crystal  space group  case  functional  remark  result
(111) L12 VPd₃ surface  -  8.9 Å film  HSE06  -  calculated energy band gap 0.00 eV
(112̄0) Ti₂Mo₃ surface  R3̄m, rhombohedral  6.6 Å film  BEEF-vdW  -  DOS near EF (about ±0.2 eV) 1.175 states/eV per atom
YAsS₄  P1̄, triclinic  -  HSE06+D3  -  calculated direct gap Eg,dir 2.657 eV
stannite Cu₂ZnGeS₄  -  W replacing Zn (WZn), 1 in 4  r2SCAN  -  energy of substitution 3.18 eV
BaPd₂Al  R3̄m, rhombohedral  Pb replacing Al (PbAl), 1 in 8  AM05  -  DOS near EF (about ±0.4 eV) 0.502 states/eV per atom
Cs₂Pt₃Se₄  Fmmm, orthorhombic  -  r2SCAN  -  length of lattice vector a 6.678 angstrom; cell parameter along the b axis 11.43 angstrom; lattice constant c 14.11 angstrom
Ag4In5  C2/m  -  PET-OMat-S (machine-learned potential)  -  bulk modulus B 47 GPa
Ag₂Au₂AsF  Fdd2, orthorhombic  -  PBEsol  -  length of lattice vector a 8.638 angstrom; cell parameter along the b axis 14.30 angstrom; lattice constant c 6.944 angstrom; ρ 10.89 g/cm^3; mean nearest-neighbor separation 2.372 angstrom; separation of the closest pair of atoms 2.335 angstrom
RuSe₂  Pa3̄, cubic  neutral Ru-on-Se antisite defect (RuSe), 24-atom cell  LDA  -  M_tot per cell 1.983 μB; highest spin magnetic moment among all atomic sites 0.963 μB
(100) Ga₂MnWO₈ surface  Cmmm, orthorhombic  9.5 Å film  HSE06  -  highest spin magnetic moment among all atomic sites 3.543 μB
Pt₆AgAu₃Cu₄  P1, triclinic  -  PBEsol  -  atomic volume 14.6 Å³/atom
(110) Fe₂CoPtNi₂ surface  P4mm, tetragonal  5.5 Å film  HISS  doubtful: it includes the strain energy of another functional's geometry  surface formation energy 1.47 J/m^2
HfCu₄Al  F4̄3m, cubic  neutral Hf-on-Cu antisite defect (HfCu), 48-atom cell, from the pure elements  HSE06  doubtful: it includes the strain energy of another functional's geometry  formation enthalpy 2.16 eV
La3Zn2Sn2  Immm  neutral Sn vacancy, 35-atom cell  PBEsol  -  DOS near EF (about ±0.4 eV) 0.957 states/eV per atom
Ti4C2SSe  P-6m2  -  r²SCAN+D3(BJ)-ATM  -  E_f -1.40 eV atom⁻¹
Y₂Ir₃Rh  R3̄m, rhombohedral  neutral Ir vacancy (VIr), 24-atom cell, from the pure elements  rMS-RPBEl  doubtful: it includes the strain energy of another functional's geometry  formation enthalpy 2.52 eV
V₅RuSi₂  P4̄m2, tetragonal  -  r2SCAN  -  length of lattice vector a 4.644 angstrom; lattice constant c 4.707 angstrom
LiSn7Se8  I4/mmm  far pair  LDA  doubtful: it includes the strain energy of another functional's geometry  energy of the pair relative to the two isolated defects 0.184 eV
HfZrSe₂Te₂  P3m1, trigonal  Nb replacing Zr (NbZr) (site 1 of 2), 1 in 6  HSE06+D3(BJ)  -  DOS near EF (about ±0.4 eV) 0.243 states/eV per atom
Rb₂K₂CdP₂  R3̄m, rhombohedral  Sr replacing Rb (SrRb), 1 in 8  r2SCAN  -  energy of substitution -0.30 eV
InGaSTe  -  sheet  PBEsol  doubtful  E_vac − E_VBM 5.98 eV
Nb₂WSi₃C₆  P3m1, trigonal  As replacing C (AsC) (site 1 of 6), 1 in 24  vdW-DF2  -  energy of substitution 2.55 eV
Ti₄GaGeN₂  P6̄m2, hexagonal  -  HSE06  -  DOS near EF (about ±0.4 eV) 0.351 states/eV per atom
Mg₆Sb₂N  Fm3̄m, cubic  -  r²SCAN-L  -  calculated energy band gap 0.00 eV
CoSb₂F₁₂  P1̄, triclinic  two-dimensional structure, 2 layers  HSE06  -  E_vac − E_VBM 10.07 eV
Nb₅S₂  I4/mmm, tetragonal  -  r²SCAN+rVV10  -  E_f -0.71 eV atom⁻¹
(112̄0) ordered Mg₀.₅Zn₀.₅S surface  P3m1, trigonal  7.8 Å film  HSE12  -  electron affinity (EA) 2.79 eV
Y₂Ni₂O₇  Fd3̄m, cubic  S replacing O (SO) (next to 2 Ni), 1 in 28  r2SCAN  doubtful  energy of substitution 3.25 eV
Sr₂HfTiO₆  C2/m, monoclinic  In replacing Ti (InTi), 1 in 4  WC  doubtful: it includes the strain energy of another functional's geometry  energy of substitution 7.67 eV
Ti₂TaFe  P4/mmm, tetragonal  -  PBEsol  -  atomic volume 14.7 Å³/atom
(112̄0) CoNi₂Cu surface  R3̄m, rhombohedral  3.7 Å film  r²SCAN+rVV10  -  magnetization M 0.90 μB/atom
YRhNiB₂C  I4̄m2, tetragonal  -  r2SCAN  -  DOS near EF (about ±0.2 eV) 0.191 states/eV per atom